| compound | space group | system | functional | remark | result |
|---|---|---|---|---|---|
| ordered Cd0.375Zn0.625S0.25Te0.75 | No. 8 | gold substituting for cadmium (Au_Cd) (next to 1 S and 3 Te), 1 out of 6 | r²SCAN+rVV10 | doubtful: it includes the strain energy of another functional's geometry | energy of substitution 1.6 eV |
| Cd2Hg4Se5S | No. 1 | - | SOGGA11 | - | E_form -0.4 eV/atom |
| CsKSiH6 | No. 216 | - | DFT-PBEsol | - | K0 19 GPa |
| Hf5Zn | P4/mmm | (110) surface, 8.9 Å film | HSE03 | - | near-Fermi-level density of states (DOS, window half-width ≈ 0.2 eV) 1.069 states/eV per atom |
| CaLa2Zn3 | No. 123 | lithium substituting for zinc (Li_Zn) (next to 4 Ca and 4 La), 1 out of 12 | hybrid DFT (HSE06) | - | near-Fermi-level density of states (DOS, window half-width ≈ 0.4 eV) 0.650 states/eV per atom |
| Li2CdSiSe2STe | No. 8 | - | DFT-PBEsol | - | mean atomic volume 24 Å³ per atom |
| LaAu2ZnAl2(11-20) | No. 164 | t_film = 8.8 Å | hybrid DFT (HSE06) | - | calculated band-gap energy 0.0 eV |
| TiNb4C4 | No. 87 | silicon substituting for carbon (Si_C), 1 out of 16 | hybrid DFT (HSE06) | - | energy of substitution 3.3 eV |
| LiFePb2O6 | - | (010)-oriented slab, roughly 8 angstroms thick, using the ordered phase's crystallographic axes | DFT (r2SCAN) | not the ground state | near-Fermi-level density of states (DOS, window half-width ≈ 0.2 eV) 0.152 states/eV per atom; spin polarisation near the Fermi level 10.65 %; largest on-site spin moment 3.331 Bohr magnetons |
| Fe2B | I4/mcm | (100) surface, 10.0 Å film | PBEsol+DMFT | - | largest lasting magnetic moment of any d shell in the paramagnetic regime 2.302 Bohr magnetons; highest instantaneous on-site magnetic moment of the d electrons 2.611 Bohr magnetons |
| NbCoAl | No. 107 | titanium substituting for niobium (Ti_Nb), 1 out of 9 | hybrid DFT (HSE06) | - | near-Fermi-level density of states (DOS, window half-width ≈ 0.4 eV) 0.345 states/eV per atom; spin polarisation near the Fermi level -8.28 %; total spin magnetic moment of the cell 14.95 Bohr magnetons; largest on-site spin moment 1.734 Bohr magnetons |
| Ga2InP2As | No. 25 | - | DFT-PBEsol | - | me* 0.06 m0 |